Simulation summary

## polar orthorhombic hafnium oxide (Pca2_1, #29), C_{O}-Zr_{Hf} associate, charge +1, spin 1/2, on the O site with 4 Hf at a mean 2.18 Å, about C1 symmetry, nucleus: Hf with 6 O at 2.02 to 2.35 Å and 1 C at 2.52 Å, 2.52 Å from the atom with the most spin
PBEsol on HSE06 geometries results
remark: the electron may be partly the host's own; the isotropic part lacks core polarization
isotropic ¹⁷⁷Hf hyperfine coupling a: 25.0 MHz
axial ¹⁷⁷Hf hyperfine coupling b (A∥ = a + 2b): 6.69 MHz

## ordered Hf0.5Zr0.5O2 (Pc, #7), La_{Zr}-Ta_{Hf} associate, polar orthorhombic phase, Hf and Zr in alternate (001) planes, charge -1, spin 1/2, about C1 symmetry, nucleus: Hf with 7 O at 2.05 to 2.26 Å, 3.83 Å from the atom with the most spin
r2SCAN on HSE06 geometries results
remark: hardly checked against measurements for such a metal; the isotropic part lacks core polarization
isotropic ¹⁷⁷Hf hyperfine coupling a: 3.48 MHz
axial ¹⁷⁷Hf hyperfine coupling b (A∥ = a + 2b): 0.42 MHz